First-principles data

compound & space group & case & method & remark & result \\
\hline
Os₂RuZr₆ & I4/mmm, #139 & - & Meep, on r²SCAN & - & wire-grid extinction ratio (ER) at λ = 365 nm 38.0 dB; WGP transmission T (λ = 365 nm) 65 % \\
cubic PdSe₂ & - & - & Meep, on r²SCAN & - & wire-grid extinction ratio (ER) at λ = 365 nm 20.4 dB; WGP transmission T (λ = 365 nm) 65 % \\
Th₈Al₁₂La₆CaNaSi₁₂O₂₀ & R3̄m, #166 & - & Meep, on r²SCAN & - & wire-grid extinction ratio (ER) at λ = 365 nm 25.3 dB; WGP transmission T (λ = 365 nm) 66 % \\
chalcopyrite In₀.₅Ga₀.₅Sb & - & - & Meep, on r²SCAN+rVV10 with the gap of HSE06 & - & wire-grid extinction ratio (ER) at λ = 365 nm 38.7 dB; WGP transmission T (λ = 365 nm) 60 % \\
Cu2CoO2(BO3) & P21/c & - & Meep, on r²SCAN+U with the gap of HSE06 & - & wire-grid extinction ratio (ER) at λ = 365 nm 0.7 dB; WGP transmission T (λ = 365 nm) 96 % \\
half-Heusler HfNiSn & F-43m & gap: HSE06, wavelength: 365, period: 100, width: 30, height: 150 & an index that was given by hand & a lower bound, with an index that was given by hand & wire-grid extinction ratio (ER) at λ = 365 nm 67.6 dB \\
WRe2C2 & P63/mmc & - & Meep, on r²SCAN & - & wire-grid extinction ratio (ER) at λ = 365 nm 52.5 dB; WGP transmission T (λ = 365 nm) 56 % \\
Sn₂P₂S₆ & R3̄, #148 & - & Meep, on r²SCAN with the gap of HSE06 & - & wire-grid extinction ratio (ER) at λ = 365 nm 16.6 dB; WGP transmission T (λ = 365 nm) 73 % \\
VTa₂Si₆ & C222, #21 & gap: HSE06, wavelength: 365, period: 100, width: 30, height: 150 & Meep, on r²SCAN & - & wire-grid extinction ratio (ER) at λ = 365 nm 59.7 dB; WGP transmission T (λ = 365 nm) 59 % \\
Ag₃Ge₅P₆ & I4̄3m, #217 & - & Meep, on r²SCAN with the gap of HSE06 & - & wire-grid extinction ratio (ER) at λ = 365 nm 52.9 dB; WGP transmission T (λ = 365 nm) 55 % \\
Pb₂Y₂Ca₄CO & P4/mmm, #123 & gap: HSE06, wavelength: 365, period: 100, width: 30, height: 150 & Meep, on r²SCAN & - & wire-grid extinction ratio (ER) at λ = 365 nm 33.0 dB; WGP transmission T (λ = 365 nm) 64 % \\
Bi₃Ga₈Sb₅ & P1, #1 & - & Meep, on r²SCAN+rVV10 & a lower bound & wire-grid extinction ratio (ER) at λ = 365 nm 67.6 dB \\
Ru₃ThC & Pm3̄m, #221 & - & Meep, on r²SCAN+rVV10 & - & wire-grid extinction ratio (ER) at λ = 365 nm 41.6 dB; WGP transmission T (λ = 365 nm) 60 % \\
NiWB & Pnma, #62 & gap: HSE06, wavelength: 365, period: 100, width: 30, height: 150 & Meep, on PBEsol & - & wire-grid extinction ratio (ER) at λ = 365 nm 37.5 dB; WGP transmission T (λ = 365 nm) 64 % \\
Pd₃MgO₇ & P1̄, #2 & - & Meep, on r²SCAN with the gap of HSE06 & - & wire-grid extinction ratio (ER) at λ = 365 nm 22.0 dB; WGP transmission T (λ = 365 nm) 68 % \\
half-Heusler HfCoSb & F-43m & gap: HSE06, wavelength: 365, period: 100, width: 30, height: 150 & an index that was given by hand & a lower bound, with an index that was given by hand & wire-grid extinction ratio (ER) at λ = 365 nm 67.6 dB \\
Rh₂PtNiO₆ & R3, #146 & - & Meep, on r²SCAN+U with the gap of HSE06 & - & wire-grid extinction ratio (ER) at λ = 365 nm 20.0 dB; WGP transmission T (λ = 365 nm) 66 % \\
VRhO₄ & P4₃, #78 & - & Meep, on r²SCAN+U with the gap of HSE06 & - & wire-grid extinction ratio (ER) at λ = 365 nm 23.9 dB; WGP transmission T (λ = 365 nm) 66 % \\
Cu2CdO4 & P42/mmc & - & Meep, on r²SCAN+U with the gap of HSE06 & - & wire-grid extinction ratio (ER) at λ = 365 nm 16.1 dB; WGP transmission T (λ = 365 nm) 74 % \\
rock-salt CrN & Fm-3m & - & Meep, on r²SCAN with the gap of HSE06 & - & wire-grid extinction ratio (ER) at λ = 365 nm 25.1 dB; WGP transmission T (λ = 365 nm) 67 % \\
SnPdTh & F4̄3m, #216 & - & Meep, on r²SCAN with the gap of HSE06 & - & wire-grid extinction ratio (ER) at λ = 365 nm 30.6 dB; WGP transmission T (λ = 365 nm) 65 % \\
Ta2CoNi4 & C2/m & gap: HSE06, wavelength: 365, period: 100, width: 30, height: 150 & Meep, on r²SCAN & - & wire-grid extinction ratio (ER) at λ = 365 nm 41.9 dB; WGP transmission T (λ = 365 nm) 64 % \\
CdGa2GeSb4 & I-4 & - & Meep, on r²SCAN+rVV10 & - & wire-grid extinction ratio (ER) at λ = 365 nm 48.8 dB; WGP transmission T (λ = 365 nm) 60 % \\
ScCa₃Ge₄ & Pmm2, #25 & gap: HSE06, wavelength: 365, period: 100, width: 30, height: 150 & Meep, on r²SCAN & - & wire-grid extinction ratio (ER) at λ = 365 nm 31.2 dB; WGP transmission T (λ = 365 nm) 65 % \\